{"formula": "LaSb3Se6", "sg": "P21/m", "xc": "r2SCAN+rVV10", "elastic constant (C46) [GPa]": 3.9}
{"formula": "ZrHfCTe", "sg": "P63mc", "xc": "r²SCAN", "elastic constant (C11) [GPa]": 264, "elastic constant (C12) [GPa]": 77.3, "elastic constant (C13) [GPa]": 87.4, "elastic constant (C33) [GPa]": 283, "elastic constant (C44) [GPa]": 112}
{"formula": "AuBrF6", "sg": "P21", "xc": "r2SCAN+rVV10", "elastic constant (C11) [GPa]": 28.3, "elastic constant (C12) [GPa]": 11.9, "elastic constant (C13) [GPa]": 9.4, "elastic constant (C22) [GPa]": 32.2, "elastic constant (C23) [GPa]": 11.3, "elastic constant (C33) [GPa]": 33.4}
{"formula": "Pd2Ca3P3", "sg": "Cmcm", "xc": "r²SCAN", "elastic constant (C11) [GPa]": 160, "elastic constant (C12) [GPa]": 46.0, "elastic constant (C13) [GPa]": 43.5, "elastic constant (C22) [GPa]": 122, "elastic constant (C23) [GPa]": 45.9, "elastic constant (C33) [GPa]": 114}